Calculated properties

La5Ir2Ag (I4/mcm) by r²SCAN -> ρ_calc 8.52 g/cm³